ωB97X-D3(BJ) gives gaseous WO2(OiPr)2⁺ (doublet, cation of: diisopropoxodioxotungsten) a highest net Hirshfeld spin carried by any one O atom bonded only to the central W of 0.88 and a Hirshfeld spin population on each isopropoxo ligand of 0.00.